DFT results

According to r2SCAN+rVV10 with HSE06 band edges, In vacancy in InAl2As3 in Cc (in the growth that favours it most) (remark: further charges may be stable) has an energy of defect formation with the Fermi level at the gap centre of 2.73 eV.

According to r2SCAN with HSE06 band edges, P vacancy in YPS in Pnma (in the growth that favours it most) has an energy of defect formation with the Fermi level at the gap centre of 1.18 eV.

According to r2SCAN+rVV10 with HSE06 band edges, a vacant Cu site in CuInGeSe4 in #82 (in the growth that favours it most) has an energy of defect formation with the Fermi level at the gap centre of 0.02 eV.

According to r2SCAN with HSE06 band edges, O vacancy in Y2Mo4O15 in P21/c (site 4e at 0.28 0.65 0.08, in the growth that favours it most) (remark: further charges may be stable) has an energy of defect formation with the Fermi level at the gap centre of 0.23 eV.

At the r2SCAN with HSE06 band edges level, a substitutional Mg impurity at the Y site in M'-YTaO4 in #13 (in the growth that favours it most) shows an energy of defect formation with the Fermi level at the gap centre of 0.49 eV.

At the r2SCAN+rVV10 with HSE06 band edges level, a substitutional Ge impurity at the As site in CdAs2 in #98 (in the growth that favours it most) shows an energy of defect formation with the Fermi level at the gap centre of 1.02 eV.

According to r2SCAN with HSE06 band edges, a Ca-on-Li antisite in Li2CaGeO4 in #121 (in the growth that favours it most) has an energy of defect formation with the Fermi level at the gap centre of 1.17 eV.

At the r2SCAN with HSE06 band edges level, a substitutional Tm impurity at the Ca site in gittinsite (CaZrSi2O7) (in the growth that favours it most) (remark: further charges may be stable) shows an energy of defect formation with the Fermi level at the gap centre of -0.77 eV.

According to r2SCAN with HSE06 band edges, Sm on Cd's site in Cu2CdSiSe2S2 in C2 (in the growth that favours it most) has an energy of defect formation with the Fermi level at the gap centre of 1.41 eV.

At the r2SCAN with HSE06 band edges level, the O self-interstitial in palmierite-type Sr3(PO4)2 (in the growth that favours it most) (remark: further charges may be stable) shows an energy of defect formation with the Fermi level at the gap centre of 2.65 eV.

At the r2SCAN+rVV10 with HSE06 band edges level, a substitutional F impurity at the Se site in CaAg2SiSe4 in #23 (in the growth that favours it most) shows an energy of defect formation with the Fermi level at the gap centre of 1.46 eV.

According to r2SCAN with HSE06 band edges, a substitutional O impurity at the P site in Na3As-type Li3P (in the growth that favours it most) has an energy of defect formation with the Fermi level at the gap centre of 0.86 eV.